Simulation summary

We ran r2SCAN meta-GGA on a (11-20) slab of VLiO2 in R-3m (8.3 Å thick layer) (remark: doubtful: it includes the strain energy of another functional's geometry) and found that its specific surface energy is 1.15 J/m2.
We ran DFT-LDA on the point defect Sb_Sn (site 3 of 3) in Sn3Ti2S5Se5 in P3m1 (16.7% Sb doping) (remark: doubtful) and found that its M_tot per cell is 0.029 μ_B and its highest spin magnetic moment among all atomic sites is 0.005 μ_B.